DFT results

1. NaBr·2H$_{2}$O (space group No. 14), (010) slab, H-terminated, with O beneath: r²SCAN+rVV10 change in distance of the outermost H atoms from the slab midplane on relaxation -0.17 Å
2. Fe$_{4}$Ir (space group No. 87), (110) slab, Fe-terminated, with Fe and Ir beneath: DFT (r2SCAN) change in distance of the outermost Fe atoms from the slab midplane on relaxation -0.05 Å
3. Y$_{2}$Ni$_{3}$PdGa$_{4}$ (space group No. 115), (112) slab, NiGa-terminated, with Y$_{2}$NiPdGa$_{2}$ beneath: DFT (r2SCAN) change in distance of the outermost Ga atoms from the slab midplane on relaxation 0.02 Å, change in distance of the outermost Ni atoms from the slab midplane on relaxation -0.33 Å
4. Sr2CoWO6 (space group P21/c), (010) surface, ending in O over O: r²SCAN+U change in distance of the outermost O atoms from the slab midplane on relaxation -0.16 Å
5. Ag$_{2}$Cr$_{2}$O$_{7}$ (space group No. 2), (100) slab, O-terminated, with O and O beneath: DFT (r2SCAN) change in distance of the outermost O atoms from the slab midplane on relaxation 0.00 Å
6. Nb$_{2}$PdSe$_{2}$S$_{4}$ (space group No. 12), (20$\bar{1}$) slab, S-terminated, with Se beneath: r²SCAN+rVV10 change in distance of the outermost S atoms from the slab midplane on relaxation 0.02 Å
7. scheelite-type YTaO$_{4}$, (101) slab, O-terminated, with Y beneath: DFT (r2SCAN) change in distance of the outermost O atoms from the slab midplane on relaxation 0.06 Å
8. K$_{2}$NaNiF$_{6}$ (space group No. 139), (110) slab, terminated by a half layer of K, with F beneath: r²SCAN+U change in distance of the outermost K atoms from the slab midplane on relaxation -0.41 Å
9. Eu$_{5}$Pb$_{3}$ (space group No. 140), (100) slab, Eu-terminated, with Pb beneath: DFT (r2SCAN) change in distance of the outermost Eu atoms from the slab midplane on relaxation -0.10 Å
10. C$_{6}$H$_{8}$CdI$_{2}$N$_{4}$ (space group No. 15), (001) slab, H-terminated, with CH beneath: r²SCAN+rVV10 change in distance of the outermost H atoms from the slab midplane on relaxation -0.11 Å
11. Ta5NbC6 (space group C2/m), (001) surface, ending in half a plane of Ta2Nb over 3 C: DFT (r2SCAN) change in distance of the outermost Ta atoms from the slab midplane on relaxation -0.30 Å, change in distance of the outermost Nb atoms from the slab midplane on relaxation -0.29 Å
12. K$_{2}$PdSe$_{2}$ (space group No. 71), (010) slab, Se-terminated, with K$_{2}$Pd beneath: r²SCAN+rVV10 change in distance of the outermost Se atoms from the slab midplane on relaxation -0.13 Å
13. Sc$_{2}$AsS (space group No. 166), (10$\bar{1}$4) slab, Sc$_{2}$AsS-terminated, with Sc$_{2}$AsS beneath: DFT (r2SCAN) change in distance of the outermost Sc atoms from the slab midplane on relaxation -0.15 Å, change in distance of the outermost As atoms from the slab midplane on relaxation 0.20 Å, change in distance of the outermost S atoms from the slab midplane on relaxation 0.05 Å
14. h-TiAl$_{2}$, (131) slab, TiAl$_{2}$-terminated, with TiAl$_{2}$ beneath: DFT (r2SCAN) change in distance of the outermost Ti atoms from the slab midplane on relaxation -0.12 Å, change in distance of the outermost Al atoms from the slab midplane on relaxation 0.13 Å
15. Na4P4O8N4H4·2H2O (space group C2/c), (11-1) surface, ending in H (out of PONH3) over OH (out of NaO2NH2), H (out of NaO2H), O, NaO2 (out of NaO2H), NaONH (out of NaO2NH2), PH, Na, PONH2 (out of PONH3) and NaPO: DFT (r2SCAN) change in distance of the outermost H atoms from the slab midplane on relaxation 0.20 Å
16. Mg2C3 (space group C2/m), (010) surface, ending in Mg2C3 over Mg2C3: DFT (r2SCAN) change in distance of the outermost Mg atoms from the slab midplane on relaxation -0.06 Å, change in distance of the outermost C atoms from the slab midplane on relaxation 0.05 Å
17. Mg$_{3}$BN$_{3}$ (space group No. 123), (211) slab, terminated by a half layer of Mg, with Mg and N beneath: DFT (r2SCAN) change in distance of the outermost Mg atoms from the slab midplane on relaxation -0.19 Å
18. Mn$_{6}$N (space group No. 12), (001) slab, terminated by a half layer of N, with 3 Mn beneath: DFT (r2SCAN) change in distance of the outermost N atoms from the slab midplane on relaxation -0.25 Å
19. L21 Pd$_{2}$MnSn, (100) slab, terminated by a half layer of Pd, with MnSn beneath: DFT (r2SCAN) change in distance of the outermost Pd atoms from the slab midplane on relaxation -0.28 Å
20. Ba$_{2}$Ru$_{7}$O$_{18}$ (space group No. 2), (010) slab, terminated by a half layer of RuO$_{2}$, with O beneath: DFT (r2SCAN) change in distance of the outermost Ru atoms from the slab midplane on relaxation -0.13 Å
21. AuCu3-type YIn$_{3}$, (111) slab, YIn$_{3}$-terminated, with YIn$_{3}$ beneath: DFT (r2SCAN) change in distance of the outermost Y atoms from the slab midplane on relaxation -0.12 Å, change in distance of the outermost In atoms from the slab midplane on relaxation 0.21 Å
22. TbNiAl$_{2}$ (space group No. 63), (100) slab, TbNiAl$_{2}$-terminated, with TbNiAl$_{2}$ beneath: DFT (r2SCAN) change in distance of the outermost Tb atoms from the slab midplane on relaxation -0.05 Å, change in distance of the outermost Al atoms from the slab midplane on relaxation 0.01 Å, change in distance of the outermost Ni atoms from the slab midplane on relaxation -0.08 Å
23. CaLaMg (space group P4/nmm), (100) surface, ending in half a plane of CaLaMg over CaLaMg: DFT (r2SCAN) change in distance of the outermost Ca atoms from the slab midplane on relaxation -0.07 Å, change in distance of the outermost La atoms from the slab midplane on relaxation -0.15 Å, change in distance of the outermost Mg atoms from the slab midplane on relaxation 0.09 Å
24. LaNi$_{2}$B$_{2}$C (space group No. 139), (101) slab, terminated by a half layer of La, with Ni beneath: DFT (r2SCAN) change in distance of the outermost La atoms from the slab midplane on relaxation -0.15 Å